Calculated properties

| crystal | space group | functional | bulk modulus [GPa] |
|---|---|---|---|
| hexagonal VAs | P63/mmc | r2SCAN+rVV10 | 112 |